DFT results

[PET-OMat-S (machine-learned potential)] cubic Pd₂AuBi intermetallic [Fm3̄m, #225]: volume per atom = 18.7 Å3/atom
[BLYP] orthorhombic AlSi₂O₆ [C222, #21], neutral Al_Si center, 36-atom cell, chemical potentials of the pure elements (remark: doubtful: it includes the strain energy of another functional's geometry): ΔEf = 1.69 eV